Calculated properties

monoclinic ZrO2 in P21/c, monoclinic, La_Zr-Y_Zr, charge -1, spin 1/2, about C1 symmetry, nucleus: Zr with 7 O at 2.04 to 2.34 Å, 4.02 Å from the atom with the most spin | DFT-HSE06 (remark: this charge is never the stable one; the isotropic part lacks core polarization) | ⁹¹Zr anisotropic hyperfine coupling constant b (A∥ = a + 2b) -3.80 MHz
HfZrO4 in Pc, C on O's site next to Mg on Hf's site, polar orthorhombic phase, Hf and Zr in alternate (001) planes, charge +1, spin 1/2, on the O site with 2 Hf and 1 Zr at a mean 2.11 Å, about C1 symmetry, nucleus: Zr with 7 O at 2.10 to 2.30 Å, 2.98 Å from the atom with the most spin | DD-PBE0 on HSE06 geometries (remark: this charge is never the stable one; the isotropic part lacks core polarization) | ⁹¹Zr anisotropic hyperfine coupling constant b (A∥ = a + 2b) -2.04 MHz